Calculated properties

Q: What does transition-state theory on r2SCAN+rVV10 (no better than guessing on published processes) give for the initial uptake of tricarbonyl(trimethylenemethane)ruthenium after the inhibitor (dimethylamino)trimethylsilane (100 Pa; a full layer wherever it stays) on clean Ru(0001) vs. AlN(0001) with 75% of the surface Al atoms terminated by NH2 and 25% by NH3 (P_prec = 10 Pa) (remark: this method missed its lab check on sticking probabilities; first steps on ideal surfaces, not a film's selectivity; this approach missed its lab check on selectivity; uptake on AlN may be too low; uptake on Ru(0001) is rough)?
A: The log10 of the uptake rate ratio of Ru(0001) to AlN at 150 °C is 5.1, the log10 of the uptake rate ratio of Ru(0001) to AlN at 250 °C is 3.8 and the log10 of the uptake rate ratio of Ru(0001) to AlN at 350 °C is 2.9.